Calculated properties

- Ti2MoNbC4 (P4mm): PET-MAD-S 1.6 (machine-learned potential) K_0 259 GPa